Calculated properties

| Formula | Symmetry | Case | experiment | Theory | Result |
|---|---|---|---|---|---|
| Cd4HgMg3Se8 | Pm | - | - | DFT (LDA) | lattice parameter a 7.285 Å; cell parameter along the b axis 4.229 Å; lattice constant c 13.74 Å; density ρ 5.314 g/cm^3; average nearest-neighbor distance ⟨dNN⟩ 2.565 Å; angle between the a and c axes of the conventional cell 90.02 ° |
| AlN4Sc2Y | C2 | - | - | DFT-PBEsol | lattice parameter a 6.325 Å; cell parameter along the b axis 12.64 Å; lattice constant c 5.537 Å; density ρ 4.781 g/cm^3; average nearest-neighbor distance ⟨dNN⟩ 2.153 Å; angle between the a and c axes of the conventional cell 124.7 ° |
| ordered Sc0.5In0.5N | C2/m | +3% biaxial strain in the (001) plane | - | DFT-PBEsol | lattice parameter a 17.23 Å; cell parameter along the b axis 3.328 Å; lattice constant c 5.512 Å; density ρ 6.312 g/cm^3; average nearest-neighbor distance ⟨dNN⟩ 2.238 Å; minimum distance from In to its nearest neighbors 2.239 Å |
| CuPt-ordered InP0.5As0.5 | - | +0.5% uniaxial strain along [0001] | - | DFT-PBEsol | lattice parameter a 4.226 Å; lattice constant c 20.84 Å; density ρ 5.185 g/cm^3; average nearest-neighbor distance ⟨dNN⟩ 2.574 Å; minimum distance from P to its nearest neighbors 2.554 Å; longest P bond length in the first coordination shell 2.574 Å |
| ordered Ge0.5Si0.5O2 | P2_1 | +1.5% biaxial strain in the (001) plane | - | DFT-PBE | lattice parameter a 5.156 Å; cell parameter along the b axis 5.192 Å; lattice constant c 7.127 Å; density ρ 2.867 g/cm^3; average nearest-neighbor distance ⟨dNN⟩ 1.673 Å; minimum distance from Ge to its nearest neighbors 1.753 Å |
| FeNi | R-3m | +1.5% biaxial strain in the (0001) plane | unstrained FeNi (tetrataenite, P4/mmm): density 8.28 g/cm³ | DFT-PBEsol | lattice parameter a 2.515 Å; lattice constant c 12.15 Å; density ρ 8.578 g/cm^3; average nearest-neighbor distance ⟨dNN⟩ 2.491 Å; minimum distance from Ni to its nearest neighbors 2.491 Å; longest Ni bond length in the first coordination shell 2.515 Å |
| ordered Sn0.75Ge0.25Te | R3m | -2.4% uniaxial strain along [11-20] | - | DFT-PBEsol | lattice parameter a 8.768 Å; lattice constant c 11.01 Å; density ρ 6.482 g/cm^3; average nearest-neighbor distance ⟨dNN⟩ 2.944 Å; minimum distance from Ge to its nearest neighbors 2.847 Å; longest Ge bond length in the first coordination shell 2.869 Å |
| Pt3Se4Te2 | P-3m1 | - | - | PBE+D3(BJ) | lattice parameter a 3.875 Å; lattice constant c 14.69 Å; density ρ 10.05 g/cm^3; average nearest-neighbor distance ⟨dNN⟩ 2.582 Å; minimum distance from Pt to its nearest neighbors 2.550 Å; longest Pt bond length in the first coordination shell 2.637 Å |
| Mo2NbS10Sn2 | P-3m1 | - | - | rVV10 | lattice parameter a 3.508 Å; lattice constant c 29.26 Å; density ρ 4.489 g/cm^3; average nearest-neighbor distance ⟨dNN⟩ 2.525 Å |
| Al3GaN6Sc2 | Cm | - | - | DFT-PBEsol | lattice parameter a 13.21 Å; cell parameter along the b axis 2.996 Å; lattice constant c 5.947 Å; density ρ 4.712 g/cm^3; average nearest-neighbor distance ⟨dNN⟩ 2.061 Å; angle between the a and c axes of the conventional cell 103.5 ° |
| Gd3Si10Sm2 | P6/mmm | - | - | PBE+U | lattice parameter a 4.098 Å; lattice constant c 20.41 Å |
| C4NbTa2Ti | P2/m | +1.5% biaxial strain in the (001) plane | - | DFT-r2SCAN | lattice parameter a 5.516 Å; cell parameter along the b axis 3.189 Å; lattice constant c 5.404 Å; density ρ 10.23 g/cm^3; average nearest-neighbor distance ⟨dNN⟩ 2.230 Å; minimum distance from Ta to its nearest neighbors 2.225 Å |